According to transition-state theory on HSE06-D3(BJ)//r2SCAN+rVV10, MoO2Cl2 adsorbed on a full inhibitor layer of HCOOH (bound by HCOOH + OH* → CHO2* + H2O; 4.1 per nm²) on OH-terminated amorphous SiO$_2$ (4.1 OH nm⁻²) (1.45 nm² supercell, gas pressure 10 Pa) (remark: not checked against measurements; one patch of a glass that a learned potential made; the slab has a lower form; with estimated vibrations) has a log10(θ) at adsorption-desorption equilibrium for the intact molecule, 400 °C, reactions ignored of -5.9.